| compound | system | theory | remark | result |
|---|---|---|---|---|
| CH3NH2(ads) → CH3NH(ads) + H(ads) on Si-terminated NiSi2(111) | - | optB88-vdW//rev-vdW-DF2 | not checked against measurements | reaction energy with each species adsorbed separately -0.27 eV |
| amorphous SiO2 with 4.1 OH per nm² | reaction O-H* + SiMe2(nOct)(NMe2) → O-SiMe2(nOct)* + HNMe2 (SiMe2(nOct)(NMe2) = (dimethylamino)dimethyl(octyl)silane), 2.90 nm² cell | r²SCAN+rVV10 | one patch of a glass that a learned potential made; the slab has a lower form | Si–O bond length of the newly formed bond in the product 1.67 angstrom |